First-principles data

formula, space group, case, method, remark, "relaxation volume for q = +2, E_F at the VBM [Å3]", relaxation volume in charge state +2 with the Fermi level at the conduction band minimum [Å3], "linear strain dependence of the formation energy under in-plane biaxial tension on (001), defect charge +2, Fermi level pinned at the valence band edge [meV/%]", "dE_f/dε (uniaxial stress ∥ [100], tensile ε > 0, q = +2, E_F = E_VBM) [meV/%]"
monoclinic HfO2, P21/c, "interstitial W, in its lowest form at each charge", DD-r²SCAN, not checked against measurements, 13.3, 15.8, -156, -16